Calculated properties

We ran DD-PBE0 on HSE06 geometries on Y on Al's site next to Zr on Al's site in wurtzite AlN in P63mc (charge 0, spin 1/2, about Cs symmetry, nucleus: Al with 4 N at 1.87 to 1.93 Å, 3.0 Å from the atom with the most spin) and found that its ²⁷Al nuclear quadrupole coupling constant (NQCC) is -3.89 MHz and its Voronoi spin population of the atom is 0.016 electrons.
We ran r²SCAN on HSE06 geometries on C on O's site next to Y on Al's site in α-Al2O3 in R-3c (charge -1, spin 1/2, about C1 symmetry, nucleus: Al with 5 O at 1.88 to 2.09 Å and 1 C at 1.96 Å, 1.96 Å from the atom with the most spin) and found that its ²⁷Al nuclear quadrupole coupling constant (NQCC) is -13.7 MHz and its Voronoi spin population of the atom is 0.004 electrons.